{"compound": "gallium antimonide-I", "system": "point defect Cd_Ga, doped with 25% cadmium", "method": "HSE06", "remark": "doubtful", "net spin moment of the cell [μB]": 0.250, "largest spin moment on one atom [μB]": 0.030}
{"compound": "orthorhombic Ba2SiO4", "space_group": "Pnma", "system": "La substituting for Ba (20-fold site), 1 in 8", "method": "PBEsol", "net spin moment of the cell [μB]": 1}
{"compound": "1T-SnSe2", "space_group": "P-3m1", "system": "In substituting for Sn, 1 in 9", "method": "PBEsol+D3", "remark": "doubtful", "net spin moment of the cell [μB]": 0.495, "largest spin moment on one atom [μB]": 0.090}
{"compound": "ordered Ba0.5Sr0.5TiO3", "space_group": "R3m, No. 160", "system": "neutral point defect V_O (5-fold site), 40-atom host supercell", "method": "r2SCAN", "remark": "doubtful: the moment doesn't fit the electron count, so bands are partly filled on this k-mesh", "net spin moment of the cell [μB]": 1.266, "largest spin moment on one atom [μB]": 0.151}
{"compound": "Al5BN6", "space_group": "R3, No. 146", "system": "point defect Pb_Al (site 3 of 3), 1 out of 20", "method": "PBEsol", "net spin moment of the cell [μB]": 0.924, "largest spin moment on one atom [μB]": 0.140}
{"compound": "ordered InAs0.75P0.25", "space_group": "P-43m, No. 215", "system": "neutral point defect V_P, 32-atom host supercell", "method": "PBEsol", "remark": "doubtful", "net spin moment of the cell [μB]": 0.500, "largest spin moment on one atom [μB]": 0.029}
{"compound": "lithium lanthanum iron oxide (LiLa2FeO6)", "space_group": "R-3, No. 148", "system": "point defect Co_Fe, 1 out of 4", "method": "PBEsol+U", "net spin moment of the cell [μB]": 11, "largest spin moment on one atom [μB]": 2.798}
{"compound": "magnesium vanadium bromide (Mg2VBr6)", "space_group": "P-31m, No. 162", "system": "point defect Se_Br, doped with 5.56% selenium", "method": "r2SCAN", "net spin moment of the cell [μB]": 8, "largest spin moment on one atom [μB]": 2.666}